At the r²SCAN level, Sc₄Ni₃Si in Pmm2 shows an elongation of the Wulff shape of 1.14, a flatness of the minimum-surface-energy crystal shape of 1.16, a surface area fraction of the dominant form on the equilibrium crystal shape of 43 %, a weighted surface energy γ̄ (Wulff shape) of 1.37 J/m^2, a nanoparticle formation energy (size 5 nm) of -0.358 eV atom⁻¹ and a sphericity of the equilibrium crystal shape of 0.90.
According to r2SCAN+U, Mg₃NiO₄ in Pm3̄m has a formation energy of a surface O vacancy of 5.70 eV.
At the HSE06 level, CoNbO4 in I41md shows a calculated smallest direct gap of 3.47 eV.
At the r²SCAN level, Pb₅Nb₃O₁₂F in P6₃/m shows a crystal density of 6.96 g/cc, an energy above the convex hull of competing phases of 98 meV/atom and a cohesion energy of 5.40 eV atom⁻¹.
At the r2SCAN+rVV10 level, Hf₄GaP in P4/mcc shows a ΔHf of -0.81 eV atom⁻¹.
At the r²SCAN level, a (213̄0)-oriented surface of Hf₆CoGa₂ in P6̄2m (treated as non-magnetic) shows a surface energy of 1.99 J/m^2.
According to r²SCAN, La₂Pd₅Ge₂ in P4/mmm has a crystal density of 9.20 g/cc, an energy above the convex hull of competing phases of 27 meV/atom, a cohesion energy of 4.86 eV atom⁻¹ and a N(EF) of 0.46 per eV per atom.
At the r²SCAN level, a (1 0 1)-oriented surface of TcSb₂ in Pnnm shows a workfunction of 4.69 eV.